Calculations on HfNbSe2Te2 [P3m1] with PBE+D3(BJ) yield a density of 7.627 g/cm^3, a mean nearest-neighbour (NN) spacing of 2.698 Å, an a of 3.626 Å, a c lattice constant of 13.09 Å and a Hf-site bond length averaged over the 6 nearest neighbours of 2.765 Å. With GGA-PBEsol, we obtain for CsRbSnF6 [P-3m1] (P-3m1 ordering, 0% unlike pairs) a density of 4.631 g/cm^3, a mean nearest-neighbour (NN) spacing of 2.218 Å, an a of 6.166 Å and a c lattice constant of 9.823 Å. Calculations on Zn3SeTe2 [P3m1] with r²SCAN yield a density of 5.516 g/cm^3, a mean nearest-neighbour (NN) spacing of 2.549 Å, an a of 4.213 Å, a c lattice constant of 20.77 Å and a Zn-site bond length averaged over the 4 nearest neighbours of 2.587 Å. Calculations on Ti2Ta2Ir5Ni [P4mm] with GGA-PBEsol yield a density of 16.57 g/cm^3, a mean nearest-neighbour (NN) spacing of 2.643 Å, an a of 3.232 Å, a c lattice constant of 14.18 Å and a mean first-shell distance at the Ir site of 2.843 Å.